B2 NiAl, Cr on the Ni site, 12.5% Cr-doped by OFR2 → DOS within ~0.4 eV of EF 0.429 states/eV per atom, near-EF spin polarization -9.68 %, net spin magnetic moment per cell 1.102 Bohr magnetons, highest spin magnetic moment among all atomic sites 1.180 Bohr magnetons